amorphous InGaZnO4 of low density (5.53 g/cm³), Ga atom (bonded to 4 O; 2.92 Å from the defect) at interstitial H (charge +1; as a hydroxyl; nearest metals Zn at 2.4 Å, In at 2.6 Å, In at 2.7 Å, Ga at 2.9 Å and In at 3.4 Å) by r2SCAN meta-GGA (remark: not checked against measurements; a learned potential made the glass; includes a lasting rearrangement of the glass; without the cell's charged background, about 0.2 eV higher per unit of positive charge; with the core hole its sign may differ) → initial-state contribution to the Ga 1s binding energy shift from the average over Ga atoms in the defect-free film 0.18 eV, Ga 1s binding energy shift in the initial-state approximation, relative to the same atom without the defect -0.07 eV
GaAs (gallium arsenide), gallium-site vacancy adjacent to tin substituting for gallium, charge -2 by r2SCAN meta-GGA (remark: such values missed their lab check; one k-point can split like atoms by about 0.3 eV) → initial-state As 3d core-level binding energy shift relative to the pristine crystal for an atom 1.3 Å from the defect center -0.65 eV, ΔEB(As 3d) relative to the perfect crystal (initial state, mean of 2 atoms 2.9 Å from the defect centre) -1.11 eV, ΔEB(As 3d) relative to the perfect crystal (initial state, mean of 2 atoms 3.3 Å from the defect centre) -0.19 eV, initial-state As 3d core-level binding energy shift relative to the pristine crystal for an atom 3.9 Å from the defect center -1.11 eV, initial-state As 3d core-level binding energy shift relative to the pristine crystal for an atom 4.4 Å from the defect center -0.07 eV
gaseous HfH(CH3)Cp2 by ωB97X-D3(BJ) → dipole moment μ 2.21 D
O adatom on free-standing monolayer 2H-WTe2 by rev-vdW-DF2 (remark: the same atoms are lower as another defect; such values missed their lab check) → charge-state transition level (0/-) referenced to the VBM 1.35 eV, charge-state transition level (0/-) under the CBM -0.25 eV, Fermi-level position of the 0/-1 charge-state transition, with the vacuum level as zero -3.55 eV
interstitial H in amorphous In-Ga-Zn oxide (In:Ga:Zn = 5:1:3) by HSE06 (relaxed in HSE06) (remark: a learned potential made the glass; not checked against measurements; leaves out levels buried in the valence band; some of its traps are shallow in r2SCAN, and may ionise in a larger cell) → standard deviation over sites of the filled Kohn-Sham defect level (charge -1, as a hydroxyl beside two trapped electrons) 0.24 eV
InAl7N8 in Cm, interstitial Si, an ordered alloy, with chemical potentials relative to the elements of -2.71 eV for Si by r2SCAN with HSE06 band edges (remark: a lower state may be missing; the guest may have taken a host atom's site; not converged with the cell's size; an unsure finite-size correction; not checked against measurements) → E_f(q = +4, EF = E_VBM) -1.42 eV, formation energy with the Fermi level at midgap 7.64 eV
tetragonal MoSi2 (molybdenum disilicide) in No. 139, freestanding [001]-oriented nanowire, 0.63 nm in diameter,, 18 atoms per repeat, as Mo6Si12, 300 K, current along the wire by r2SCAN meta-GGA (remark: not checked against measurements; another spin state competes) → ballistic conductance 4.78 G₀, Sharvin conductance per unit area 1.20 ×10¹⁵ S/m², per-area ballistic conductance ratio (G/A)/(G/A)_bulk 10.0, conductivity relative to bulk at the same constant relaxation time 7.26
bare (100) face of TiN, reaction MoO2Cl2 → MoO2Cl* + Cl* at a full inhibitor layer of bis(dimethylamino)dimethylsilane (bound by SiMe2(NMe2)2 → SiC4H12N* + C2H6N*; 1.1 per nm²), 1.78 nm² cell by rev-vdW-DF2//r2SCAN+rVV10 (remark: not checked against measurements; from a constrained structure, not a true saddle) → ΔETS (vs. separated reactants) -2.96 eV, surface reaction barrier starting from the adsorbed state 0.43 eV, change in transition-state energy due to the inhibitor (inhibited − uninhibited, most favorable site on each) 0.29 eV
α-cristobalite SiO2(101) with 4.9 single silanols per nm², surface O atom (bonded to Si, and to W of the adsorbate; 0.1 Å above the adsorbate-free surface's top heavy atom) beside the adsorbed product of the step O-WF5* + H2O → O-WF4(OH)* + HF (earlier: WF6 binds at O-H and loses F as HF), coverage 0.61 per nm² by r2SCAN+rVV10 (remark: the product may have lower forms) → r(O-Si) 1.63 angstrom, O(surface)-W(adsorbate) bond distance 1.85 angstrom
the reaction H2O* + Br* → HBr* + OH* on Mo(110) precovered with 6.2 Br per nm², 1.12 nm² cell by r2SCAN+rVV10//rev-vdW-DF2 (remark: the same calculation in rev-vdW-DF2 missed its lab check on clean surfaces' barriers; the barrier may be too high, as the path starts above the reactants' lowest state; the saddle is mainly another motion than the bond's breaking) → E_act vs. separately adsorbed reactants 1.68 eV, reverse reaction barrier with respect to separately adsorbed products 0.53 eV, TS energy shift, covered minus clean surface, gas-referenced 0.62 eV
fcc-Ir(111)/C40-TaSi2(0001) interface, listed from the bottom up, matched at 3:1 surface cells, strained by up to 0.7%, close-packed rows parallel by r2SCAN meta-GGA (remark: an idealized interface) → Bader charge per area on the lower Ir (positive = electron loss) -8.5 e/nm², net Bader charge per unit area on the top TaSi2 8.5 e/nm²
Ge dangling bond back-bonded to three Ge atoms near the SiO2/Ge(001) interface, 1.1 Å into the Ge from interface 2, total charge 0, reaction: Ge• + H2 → Ge-H + H by LC-ωPBE + transition-state theory with a kT/h prefactor (remark: one path at one site in one model; not checked against measurements) → common logarithm of the forward rate coefficient in s⁻¹, with zero-point correction, at 125 °C -2.1, common logarithm of the forward rate coefficient in s⁻¹, with zero-point correction, at 400 °C 4.3
clean Cu(111), band of the rock of CH2 bonded to C and S (mixed with the rock of CH3 bonded to C; one mode per cell) at the reacting site after the step EtSH → SEt* + H* (EtSH dissociates at a bond to H), 0.9 nm² cell by r2SCAN+rVV10 (remark: such values missed their lab check in r2SCAN+rVV10; the product may have lower forms) → ω_harm 753 1/cm, vibrational wavenumber in the harmonic approximation with hydrogen exchanged for deuterium 557 1/cm
bare cubic TaN(100), distorted, surface Ta atom (bonded to 5 N, and to Si of the adsorbate; 0.5 Å below the adsorbate-free surface's top heavy atom; one of 2 alike) beside reacted Si2H6 (split into 2 × SiH3 (on Ta)), coverage 0.65 per nm² by RPBE ΔSCF on r2SCAN+rVV10 geometries (remark: its lab check passed, but had no case like this; the thin slab distorts; the surface is metastable, as it has a lower form; the slab is probably too thin, so it may be 0.4 eV off; its calibration, in a metal, may not carry over; other products may be lower) → Ta 4f7/2 core-level binding energy relative to EF (calibrated against one experimental peak) 23.46 eV
monoclinic hafnium oxide, silicon interstitial by r2SCAN meta-GGA → dNN(Si–O) at q = +4 1.71 angstrom, dNN(Si–O) at q = +2 1.68 angstrom, dNN(Si–O) at q = 0 1.81 angstrom
hexagonal wurtzite AlN containing yttrium on 8.33% of cation sites, arranged as whole columns along [0001], stress-free, Al44Y4N48 cell, uniform polarization reversal through the layered hexagonal structure by HSE06 on r2SCAN+rVV10 geometries (remark: not checked against measurements) → ferroelectric switching barrier 279.1 meV per formula unit
clean W(110), reaction [S]* + MoO2Cl2 → Cl* + [S]MoO2Cl* at a full inhibitor layer of butanethiol (bound by BuSH → C4H9* + S* + ½ H2; 2.7 per nm²), 1.48 nm² cell by rev-vdW-DF2//r2SCAN+rVV10 (remark: not checked against measurements; the top may be a constrained point on the way into the layer) → ΔETS (vs. separated reactants) -0.50 eV
hexagonal Ru (ruthenium) in No. 194, Cd_Ru at the (0001) I1 stacking fault by r2SCAN meta-GGA (remark: this method missed its lab check; the reference site may not be converged) → change in fault energy per 1% of sites, estimated for a dilute random solid solution -22.7 mJ/m²
amorphous oxide of In and Zn in the atomic ratio 1:1, O atom (neighbours Zn at 1.97 Å (which has 4 O), In at 2.17 Å (6 O), In at 2.17 Å (6 O), In at 2.22 Å (5 O)), defect-free, quenched sample 3, 1 eV broadening, energy scale calibrated to ZnO's measured peak by r2SCAN with half a core hole (remark: not checked against measurements; a learned potential made the glass) → O K-edge σ_abs at peak 1 of 3 0.96 Mb, cross section at the 2nd of 3 maxima in the O K-edge NEXAFS 0.99 Mb, O K-edge XAS peak height (absolute cross section, 3rd of 3 peaks) 0.39 Mb
CH3-functionalized silicon (111) with a single Si-CH3 bond at each outermost atom, etch step (*Si)3Si(CH3) + HF(g) + HF(g) → (*Si)2SiF(CH3) + *SiH + HF(g) (HF breaking the Si-Si back bond, with a second HF as the proton's relay), 1.15 nm² cell by HSE06-D3(BJ)//r2SCAN+rVV10 with a CCSD(T) cluster correction (remark: r2SCAN+rVV10 missed its lab check on barriers) → E_act (adsorbed reactants → TS) 2.16 eV, transition state energy ETS referenced to the free reactants 1.75 eV, backward activation energy Ea,b (adsorbed products as reference) 1.77 eV, largest forward energy span between any two states of the reaction profile, including desorption 2.16 eV
silicon-rich hydrogenated amorphous silicon nitride (SiN:H) with 13% H (modelled as Si52N56H16), reaction Si-N + HF → Si-F + H-N of one molecule with one Si-N bond, at one 1.78 Å bond picked for a low transition state, with the attacked Si bonded to 3 N and 1 Si, and the leaving N to 3 Si at angles of 103° and 113° to the bond, with the molecule beside it, before it reacts by r2SCAN+rVV10 (remark: the glass is a bond-switching model) → internuclear distance r between the attacked silicon and the leaving nitrogen 1.79 angstrom, Si–F distance (attacked atom to the molecule's F) 2.82 angstrom, separation between the incoming molecule's F and the transferred H 0.97 angstrom, distance d(N–H) between the leaving and transferred atoms 2.62 angstrom
aqueous equilibrium [SiO(OH)3]⁻ + C2H4O2 ⇌ [Si(C2H3O2)(OH)4]⁻, ligand, in any protonation state: acetate by LC-ωPBE-D3(BJ)/SMD//B3LYP-D4 with no outer waters (remark: not checked against measurements, and ωB97M-V/SMD's mean absolute error on binding constants is 8.1 log units) → log K at 25 °C 0.8
the product complex of the gas-phase reaction Al(CH3CH(CH3)O)(CH3)2 + Si(OH)2(OSiH3)2 → Al(OSi(OH)(OSiH3)2)(CH3)2 + CH3CH(CH3)OH, singlet; second reactant: a molecular model of a geminal silanol; surface modeled: silica by ωB97X-D3(BJ) → scissile Al–O bond distance 1.96 angstrom, Al–O Mayer BO (bond cleaved in the reaction) 0.52, scissile H–O bond distance 2.70 angstrom, H–O Mayer BO (bond cleaved in the reaction) 0.00, r_Al–O (bond formed during the reaction) 1.77 angstrom, Mayer bond order of the new Al–O bond made by the reaction 0.89
Me-amd ligand loss from AlH2(Me-amd)* to give AlH2* and Me-amd* on CoAl(110) with Al/Co termination, Me-amd: N,N'-dimethylacetamidinate by optB88-vdW//rev-vdW-DF2 (remark: this method puts whole depositions too far uphill) → energy change of the surface reaction, each species adsorbed on its own 0.79 eV